Simulation summary

Cu3AuLi16 (I4/m, tetragonal) / WC (remark: doubtful: it includes the strain energy of another functional's geometry) / energy of mixing from AuLi4 and CuLi4 in the I4/m structure: 0.308 meV/atom